Computed values

compound & case & method & remark & result \\
\hline
amorphous In-Ga-O with In:Ga = 1:2 & Ga atom (bonded to 5 O; 3.95 Å from the defect) at interstitial H (charge -1; as H on metal; nearest metals In at 1.8 Å, In at 2.0 Å, Ga at 2.7 Å, Ga at 2.9 Å and Ga at 3.0 Å) & HSE06 on r²SCAN geometries & such values missed their lab check; a learned potential made the glass; usually not the lowest form at this charge; the sign means little, as η is near 1 & ⁷¹Ga NMR quadrupolar coupling parameter C_Q 16.6 MHz \\
amorphous Ga-Zn-O with Ga:Zn = 1:2 & Ga atom (bonded to 4 O; 3.40 Å from the defect) at an O vacancy holding one H (charge -1; as H on metal; the missing O was bonded to 2 Ga and 1 Zn; nearest metals Zn at 1.8 Å, Ga at 1.9 Å, Ga at 2.1 Å, Zn at 2.7 Å and Ga at 3.4 Å) & LAK on r²SCAN geometries & such values missed their lab check; a learned potential made the glass; metals trap two of the electrons, and in HSE06 such forms are almost never as stable as charge +1 & ⁷¹Ga NMR quadrupolar coupling parameter C_Q -11.8 MHz \\
Ga2O3 (amorphous) & Ga atom (bonded to 4 O; 3.34 Å from the defect) (the higher in coupling of 2 such) at an O vacancy (charge 0; the missing O was bonded to 3 Ga; nearest metals Ga at 1.4 Å, Ga at 1.5 Å, Ga at 2.3 Å, Ga at 3.3 Å and Ga at 3.3 Å) & HSE06 on r²SCAN geometries & such values missed their lab check; a learned potential made the glass & ⁷¹Ga NMR quadrupolar coupling parameter C_Q 12.2 MHz \\
amorphous In-Ga-Zn-O (In:Ga:Zn = 1:4:1) & Ga atom (bonded to 4 O at 1.82 to 1.89 Å) (the higher in coupling of 2 such), pristine, quenched model 6 & LAK on r²SCAN geometries & such values missed their lab check; a learned potential made the glass & ⁷¹Ga NMR quadrupolar coupling parameter C_Q -16.8 MHz \\
amorphous Ga-Zn oxide (Ga:Zn = 5:1) & Ga atom (with a share of the trapped electrons; neighbours O at 1.84, 1.84 and 1.87 Å; nearest metal Ga at 2.39 Å; 1.76 Å from the defect) at an O vacancy with one H 2.2 Å away (charge -1; as H on metal; the missing O was bonded to 2 Ga and 1 Zn; the metals nearest to the vacant site are Ga at 1.6 Å, Ga at 1.7 Å, Zn at 2.4 Å, Ga at 3.0 Å and Ga at 3.1 Å) & LAK on r²SCAN geometries & such values missed their lab check; a learned potential made the glass; metals trap two of the electrons & ⁷¹Ga NMR quadrupolar coupling parameter C_Q -14.0 MHz; asymmetry parameter η of the electric field gradient tensor 0.56 \\
amorphous Ga-Zn-O with Ga:Zn = 2:1 & Ga atom (bonded to 4 O; 3.65 Å from the defect) at an O vacancy holding one H (charge +1; as H on metal; the missing O was bonded to 2 Ga and 2 Zn; nearest metals Zn at 1.9 Å, Ga at 1.9 Å, Zn at 2.4 Å, Ga at 2.4 Å and Zn at 3.4 Å) & r2SCAN meta-GGA & such values missed their lab check; a learned potential made the glass; the sign means little, as η is near 1 & ⁷¹Ga NMR quadrupolar coupling parameter C_Q -8.8 MHz; asymmetry parameter η of the electric field gradient tensor 0.94 \\
amorphous Ga-Zn oxide (Ga:Zn = 1:1) & Ga atom (with a share of the trapped electrons; neighbours O at 1.96, 1.97 and 1.97 Å; nearest metal Zn at 2.41 Å; 2.56 Å from the defect) at interstitial H (charge -1; as a hydroxyl; nearest metals Zn at 2.4 Å, Ga at 2.5 Å, Ga at 2.6 Å, Zn at 2.7 Å and Ga at 3.0 Å) & LAK on r²SCAN geometries & such values missed their lab check; a learned potential made the glass; metals trap two of the electrons; includes a lasting rearrangement of the glass & ⁷¹Ga NMR quadrupolar coupling parameter C_Q 36.2 MHz; asymmetry parameter η of the electric field gradient tensor 0.58 \\
amorphous In-Ga-Zn-O (In:Ga:Zn = 1:2:1) & Ga atom (bonded to 5 O; 3.65 Å from the defect) at an O vacancy (charge +2; the missing O was bonded to 2 Ga and 1 Zn; nearest metals Zn at 2.1 Å, Ga at 2.3 Å, Ga at 2.9 Å, Ga at 3.0 Å and Zn at 3.7 Å) & LAK on r²SCAN geometries & such values missed their lab check; a learned potential made the glass & ⁷¹Ga NMR quadrupolar coupling parameter C_Q 13.0 MHz \\
amorphous In-Ga-O with In:Ga = 1:5 & Ga atom (bonded to 4 O at 1.81 to 1.95 Å), pristine, quenched model 8 & LAK on r²SCAN geometries & such values missed their lab check; a learned potential made the glass & ⁷¹Ga NMR quadrupolar coupling parameter C_Q 19.4 MHz \\
amorphous In-Ga-O with In:Ga = 2:1 & Ga atom (bonded to 5 O; 3.86 Å from the defect) at an O vacancy holding one H (charge +1; as H on metal; the missing O was bonded to 4 In; nearest metals In at 2.2 Å, In at 2.2 Å, In at 2.4 Å, In at 2.6 Å and In at 3.6 Å) & r2SCAN meta-GGA & such values missed their lab check; a learned potential made the glass & ⁷¹Ga NMR quadrupolar coupling parameter C_Q -22.9 MHz; asymmetry parameter η of the electric field gradient tensor 0.65 \\